{"formula": "bare monoclinic-phase HfO₂ (001) substrate", "case": "surface O atom (bonded to 2 Hf, and to Si of the adsorbate; 0.1 Å above the adsorbate-free surface's top heavy atom) beside reacted SiMe3Cl (split into C3H9Si (on O) and Cl (on Hf)), coverage 0.95 per nm²", "xc": "r2SCAN+rVV10", "remark": "the surface is metastable, as it has a lower form; other products may be lower", "shortest bond length O-Hf [Å]": 2.07, "longest bond length O-Hf [Å]": 2.26, "bond length O-Si (to the adsorbate) [Å]": 1.70}